Compound, Symmetry, Method, σ_abs/V for a small spherical nanoparticle in water at λ = 400–700 nm [μm²/μm³], σ_abs/V for a small spherical nanoparticle in water at λ = 700–1350 nm [μm²/μm³]
orthorhombic GaNiV₄, "Cmmm, #65", r2SCAN meta-GGA, 12, 4.2